Relaxed structures from a DFT study of these cases:
- the reaction YCl3(CH3CN)* + CH3CN(g) → YCl3(CH3CN)2* at a top Y atom (originally bonded to 5 O) on bare bixbyite Y2O3(111)
- the reaction YCl3(CH3CN)2* + 3 H* (on O) → Y vacancy holding 3 H + YCl3(CH3CN)2(g) at a top Y atom (originally bonded to 5 O) on bare bixbyite Y2O3(111)
- the reaction Y* + 3 HCl(g) + 2 CH3CN(g) → Y vacancy holding 3 H + YCl3(CH3CN)2(g) at a top Y atom (originally bonded to 5 O) on bare bixbyite Y2O3(111)
- the etch reaction 1/2 Y2O3(s) + 3 HCl(g) + 2 CH3CN(g) → YCl3(CH3CN)2(g) + 1.5 H2O(g) of bulk Y2O3 (Ia-3)
- a top Y atom (originally bonded to 5 O) carrying 3 Cl and 1 CH3CN (the surface has 3 H on its O atoms) on bare bixbyite Y2O3(111)
- a top Y atom (originally bonded to 5 O) carrying 3 Cl and 2 CH3CN (the surface has 3 H on its O atoms) on bare bixbyite Y2O3(111)

They can include metastable forms and reference structures, such as a clean host or a free molecule. Learned potentials proposed many of the starting structures, and made any amorphous part.

A slab (4 C, 3 Cl, 9 H, 2 N, 72 O and 48 Y atoms), relaxed in r2SCAN+rVV10 with the first 40 atoms held:
138
Lattice="14.9658 0 0 -7.4829 12.9608 0 0 0 27.5" pbc="T T F"
O -0.028 6.558 6
O -1.793 9.699 6
O 1.81 9.658 6
O 3.585 6.307 6.317
O -3.818 6.697 6.316
O 0.222 12.912 6.317
O 9.199 3.11 6.449
O 7.665 6.412 6.45
O 10.955 0.029 6.457
O 5.573 3.434 6.451
O 2.027 3.454 6.459
O 9.457 9.473 6.458
Y -0.003 8.639 6.75
Y 7.278 2.026 6.811
Y 9.565 5.29 6.811
Y 5.596 5.64 6.811
Y -1.866 5.791 6.893
Y 3.394 8.45 6.894
Y -1.538 11.675 6.894
Y 11.103 2.109 7.04
Y 3.754 2.286 7.041
Y 1.62 5.534 7.039
Y 7.582 8.562 7.041
Y -3.504 8.785 7.039
Y 1.873 11.597 7.039
Y 0.318 2.337 7.259
Y -5.621 11.512 7.259
Y 5.294 12.068 7.259
O 1.976 0.774 7.368
O 13.301 1.325 7.368
O 7.161 10.857 7.368
O 5.379 0.816 7.641
O 11.563 4.25 7.64
O 5.496 7.889 7.642
O -0.355 4.382 7.806
O 3.86 10.463 7.805
O -3.515 11.071 7.805
O -1.696 7.598 8.076
O 1.743 7.694 8.076
O -0.058 10.624 8.076
O 5.636 5.267 8.95
O 9.208 5.308 9.017
O 7.64 2.262 9.055
O 3.668 2.46 9.219
O 7.802 8.553 9.219
O 10.923 1.985 9.295
O 2.015 5.128 9.314
O -4.078 8.612 9.342
O 0.28 2.079 9.431
O -5.819 11.676 9.432
O 2.021 12.178 9.406
O 5.512 12.153 9.435
Y 13.129 1.392 9.847
Y 11.155 4.25 9.769
Y 5.777 7.48 9.826
Y 2.142 0.885 9.879
Y 5.607 1.278 9.858
Y 7.34 4.373 9.91
Y 7.197 10.66 9.871
Y 0.039 4.312 10.003
Y -3.77 10.766 9.997
Y 3.723 10.782 10.014
Y 3.894 4.484 10.182
Y 1.827 7.285 10.225
Y 9.375 7.265 10.239
Y -2.08 7.727 10.202
Y 0.23 10.858 10.225
Y 9.093 1.084 10.364
O -0.241 6.457 10.592
O 1.984 9.497 10.576
O -1.786 9.909 10.567
O -1.987 3.491 10.657
O 5.443 9.466 10.684
O -3.421 12.937 10.69
O 11.361 6.195 10.854
O 3.923 6.704 10.854
O 7.215 0.023 10.968
O 7.298 6.334 11.029
O 5.819 3.198 11.084
Cl 9.263 3.787 11.814
O 13.19 0.904 11.971
O 1.708 1.049 12.007
O 7.583 10.89 12.004
O -4.082 10.539 12.148
O 0.334 4.145 12.171
O 3.67 11.159 12.194
O 3.408 4.287 12.277
O 9.444 7.618 12.395
O 1.624 7.455 12.54
O -1.793 7.769 12.533
O 0.112 10.5 12.462
O 9.428 0.896 12.709
Y -0.157 6.188 12.85
Y -2.072 9.952 12.842
Y 2.161 9.619 12.887
Y -1.569 3.086 12.965
Y 5.622 9.947 12.969
Y -3.976 12.824 13.008
Y 3.585 6.467 13.119
Y -3.556 6.66 13.103
Y 11.615 0.055 13.223
Y 5.208 3.421 13.164
Y 7.49 6.677 13.2
Y 0.064 12.512 13.223
Y -7.412 12.919 13.233
Y 1.828 2.958 13.319
Y 9.151 9.823 13.296
O -2.038 5.178 13.568
O 5.633 5.526 13.626
O 4.002 8.566 13.559
O -1.988 12.02 13.608
O 3.777 1.953 13.78
O 7.229 8.661 13.779
O 11.622 2.23 13.961
O -0.004 2.025 14.072
O -5.664 11.876 14.074
O 5.731 11.866 14.097
Y 9.664 2.517 14.21
O -3.757 8.757 14.322
O 1.817 5.248 14.36
O 1.576 11.256 14.469
Cl 7.026 1.942 14.755
Cl 9.387 5.338 14.775
H 1.699 5.34 15.309
H -3.632 8.816 15.273
H 2.033 11.56 15.254
N 10.615 0.416 15.785
H 5.811 12.003 16.174
C 11.553 0.052 16.355
N 9.435 2.921 16.707
C 5.29 12.567 16.967
H 13.377 0.471 17.245
C 8.98 3.33 17.679
H 5.088 11.945 17.839
H 8.193 4.942 18.716
C 8.383 3.879 18.869
H 7.438 3.374 19.071
H 9.049 3.752 19.722

A slab (4 C, 3 Cl, 9 H, 2 N, 72 O and 48 Y atoms), relaxed in r2SCAN+rVV10 with the first 40 atoms held:
138
Lattice="14.9658 0 0 -7.4829 12.9608 0 0 0 27.5" pbc="T T F"
O -0.028 6.558 6
O -1.793 9.699 6
O 1.81 9.658 6
O 3.585 6.307 6.317
O -3.818 6.697 6.316
O 0.222 12.912 6.317
O 9.199 3.11 6.449
O 7.665 6.412 6.45
O 10.955 0.029 6.457
O 5.573 3.434 6.451
O 2.027 3.454 6.459
O 9.457 9.473 6.458
Y -0.003 8.639 6.75
Y 7.278 2.026 6.811
Y 9.565 5.29 6.811
Y 5.596 5.64 6.811
Y -1.866 5.791 6.893
Y 3.394 8.45 6.894
Y -1.538 11.675 6.894
Y 11.103 2.109 7.04
Y 3.754 2.286 7.041
Y 1.62 5.534 7.039
Y 7.582 8.562 7.041
Y -3.504 8.785 7.039
Y 1.873 11.597 7.039
Y 0.318 2.337 7.259
Y -5.621 11.512 7.259
Y 5.294 12.068 7.259
O 1.976 0.774 7.368
O 13.301 1.325 7.368
O 7.161 10.857 7.368
O 5.379 0.816 7.641
O 11.563 4.25 7.64
O 5.496 7.889 7.642
O -0.355 4.382 7.806
O 3.86 10.463 7.805
O -3.515 11.071 7.805
O -1.696 7.598 8.076
O 1.743 7.694 8.076
O -0.058 10.624 8.076
O 5.647 5.287 8.945
O 7.613 2.301 9.013
O 9.222 5.342 9.005
O 3.627 2.457 9.204
O 7.812 8.559 9.214
O 10.942 1.987 9.262
O 2.005 5.106 9.324
O 0.262 2.071 9.434
O -4.049 8.637 9.363
O -5.812 11.676 9.442
O 2.032 12.137 9.374
O 5.509 12.15 9.445
Y 5.591 1.304 9.823
Y 13.113 1.388 9.85
Y 11.14 4.271 9.76
Y 5.787 7.473 9.829
Y 2.125 0.892 9.882
Y 7.353 4.378 9.91
Y 7.197 10.647 9.858
Y 0.035 4.284 10.015
Y -3.745 10.783 10.014
Y 3.731 10.784 10.023
Y 3.923 4.464 10.184
Y 1.832 7.228 10.209
Y 9.389 7.278 10.24
Y -2.062 7.741 10.218
Y 0.253 10.87 10.232
Y 9.105 1.089 10.274
O -0.248 6.422 10.607
O 1.979 9.457 10.576
O -1.737 9.931 10.63
O 4.03 0.006 10.71
O -2.018 3.494 10.671
O 5.447 9.465 10.688
O 7.153 0.013 10.825
O -3.582 6.216 10.858
O 3.934 6.683 10.853
O 5.777 3.229 10.998
O 7.323 6.352 11.026
Cl 9.306 3.776 11.749
O 13.218 0.936 11.987
O 1.66 1.108 12.046
O 7.595 10.883 11.994
O 0.268 4.064 12.215
O -4.05 10.543 12.169
O 3.637 11.091 12.233
O 3.414 4.24 12.266
O 9.491 0.787 12.397
O 9.468 7.636 12.396
O 1.638 7.382 12.516
O -1.763 7.787 12.565
O 0.23 10.624 12.634
Y 2.163 9.519 12.786
Y -1.767 3.114 12.92
Y -0.166 6.153 12.853
Y -2.009 9.998 12.89
Y 5.598 9.925 12.997
Y -4.003 12.824 12.999
Y 3.639 6.394 13.112
Y -3.561 6.686 13.118
Y -0.072 12.857 13.058
Y 11.542 0.077 13.222
Y 5.425 3.298 13.169
Y 7.517 6.649 13.207
Y 7.508 12.811 13.152
Y 1.93 3.008 13.272
Y 9.169 9.799 13.306
O 7.212 2.053 13.575
O -2.058 5.179 13.578
O 5.679 5.467 13.576
O 3.991 8.511 13.558
O -2.027 12.08 13.618
O 3.816 1.947 13.839
O 7.243 8.647 13.759
O 11.427 2.207 13.855
O 5.729 11.873 14.028
O -5.691 11.879 14.061
Y 9.311 2.412 14.206
O -0.066 2.043 14.26
O -3.741 8.78 14.343
O 1.822 5.202 14.367
Cl 9.4 5.282 14.738
H -0.284 1.965 15.192
Cl 1.821 12.66 15.199
H 1.746 5.316 15.319
H -3.653 8.798 15.3
H 4.835 1.354 15.68
H 5.841 0.079 16.389
N 7.559 2.695 16.365
C 5.51 1.112 16.516
C 6.651 1.992 16.473
N 10.445 2.502 16.48
C 11.131 2.302 17.378
H 4.983 1.214 17.465
H 12.582 1.115 18.275
C 12.016 2.023 18.484
H 12.71 2.852 18.624
H 11.443 1.881 19.4

A slab (4 C, 3 Cl, 9 H, 2 N, 72 O and 48 Y atoms), relaxed in r2SCAN+rVV10 with the first 40 atoms held:
138
Lattice="14.9658 0 0 -7.4829 12.9608 0 0 0 27.5" pbc="T T F"
O -0.028 6.558 6
O -1.793 9.699 6
O 1.81 9.658 6
O 3.585 6.307 6.317
O -3.818 6.697 6.316
O 0.222 12.912 6.317
O 9.199 3.11 6.449
O 7.665 6.412 6.45
O 10.955 0.029 6.457
O 5.573 3.434 6.451
O 2.027 3.454 6.459
O 9.457 9.473 6.458
Y -0.003 8.639 6.75
Y 7.278 2.026 6.811
Y 9.565 5.29 6.811
Y 5.596 5.64 6.811
Y -1.866 5.791 6.893
Y 3.394 8.45 6.894
Y -1.538 11.675 6.894
Y 11.103 2.109 7.04
Y 3.754 2.286 7.041
Y 1.62 5.534 7.039
Y 7.582 8.562 7.041
Y -3.504 8.785 7.039
Y 1.873 11.597 7.039
Y 0.318 2.337 7.259
Y -5.621 11.512 7.259
Y 5.294 12.068 7.259
O 1.976 0.774 7.368
O 13.301 1.325 7.368
O 7.161 10.857 7.368
O 5.379 0.816 7.641
O 11.563 4.25 7.64
O 5.496 7.889 7.642
O -0.355 4.382 7.806
O 3.86 10.463 7.805
O -3.515 11.071 7.805
O -1.696 7.598 8.076
O 1.743 7.694 8.076
O -0.058 10.624 8.076
O 5.65 5.281 8.947
O 7.629 2.289 9.027
O 9.222 5.333 9.013
O 3.635 2.453 9.205
O 7.808 8.556 9.222
O 10.935 1.99 9.268
O 2.013 5.113 9.308
O 0.263 2.066 9.434
O -4.053 8.63 9.362
O -5.808 11.666 9.44
O 5.508 12.148 9.446
O 2.032 12.15 9.392
Y 5.59 1.302 9.824
Y 11.156 4.27 9.764
Y 5.782 7.471 9.83
Y 2.128 0.882 9.883
Y 13.106 1.387 9.852
Y 7.35 4.377 9.919
Y 7.201 10.652 9.881
Y 0.042 4.296 9.994
Y -3.749 10.777 10.011
Y 3.733 10.784 10.017
Y 3.913 4.458 10.195
Y 1.833 7.227 10.203
Y 9.384 7.273 10.248
Y -2.065 7.737 10.216
Y 0.249 10.864 10.23
Y 9.111 1.099 10.299
O -1.989 3.492 10.646
O -0.249 6.437 10.593
O 1.976 9.461 10.571
O -1.738 9.926 10.637
O 5.433 9.465 10.69
O -3.433 12.951 10.7
O 7.172 0.012 10.849
O -3.583 6.212 10.858
O 3.93 6.679 10.855
O 5.774 3.224 11.003
O 7.313 6.345 11.031
Cl 9.329 3.803 11.789
O 13.071 0.946 12.002
O 1.68 1.048 12.019
O 7.573 10.885 12.012
O 0.3 4.115 12.173
O -4.066 10.529 12.166
O 3.606 11.108 12.235
O 3.396 4.229 12.272
O 9.458 7.607 12.411
O 9.5 0.893 12.485
O 1.629 7.388 12.503
O -1.777 7.772 12.566
O 0.222 10.617 12.645
Y 2.156 9.501 12.782
Y -1.584 3.085 12.912
Y -0.165 6.16 12.852
Y -2.042 9.974 12.895
Y 5.605 9.923 12.996
Y -4.035 12.813 12.993
Y 3.614 6.379 13.114
Y -3.562 6.654 13.116
Y -0.119 12.811 13.061
Y 11.518 0.014 13.249
Y 5.332 3.305 13.16
Y 7.499 6.641 13.211
Y 1.833 2.95 13.326
Y 9.138 9.812 13.299
Y 7.493 12.905 13.272
O 3.981 8.51 13.546
O 7.132 2.03 13.569
O -2.054 5.145 13.576
O 5.657 5.46 13.588
O -2.045 12.056 13.63
O 7.227 8.636 13.766
O 3.775 1.924 13.855
O 5.685 11.855 14.048
O -0.062 2.039 14.06
O 11.465 2.229 14.105
O -5.7 11.869 14.078
Y 9.104 2.398 14.211
O -3.738 8.762 14.34
O 1.783 5.233 14.352
Cl 9.351 5.236 14.773
H 11.725 2.45 15.006
Cl 1.766 12.695 15.235
H 1.683 5.329 15.303
H -3.655 8.795 15.297
H 4.605 1.37 15.687
H 5.568 0.035 16.34
N 7.382 2.578 16.338
C 5.279 1.074 16.512
C 6.45 1.908 16.468
N 10.238 2.582 16.565
H 4.771 1.166 17.473
C 10.733 2.554 17.602
H 12.378 2.152 18.809
C 11.353 2.512 18.902
H 11.362 3.508 19.342
H 10.797 1.837 19.553

A molecule (4 C, 3 Cl, 6 H, 2 N and 1 Y atoms), relaxed in r2SCAN+rVV10:
16
pbc="F F F"
Y -0.05 0.04 0.051
Cl 1.214 -1.35 -1.591
Cl -2.503 -0.289 0.325
Cl 1.133 1.754 1.42
N -0.45 1.696 -1.704
C -0.619 2.451 -2.553
C -0.829 3.395 -3.619
H -0.359 3.028 -4.531
H -0.39 4.356 -3.352
H -1.897 3.523 -3.792
N 0.384 -1.64 1.772
C 0.606 -2.438 2.566
C 0.886 -3.44 3.562
H -0.046 -3.782 4.011
H 1.525 -3.019 4.337
H 1.394 -4.286 3.098
